DFT results

CFO₃Rb₂Tl (space group P2₁/m, No. 11) by HSE06 (remark: doubtful: the cell and its end members may not have kept one structure) => energy of mixing from Tl3CO3F and Rb3CO3F in the P63/m structure -15.26 meV/atom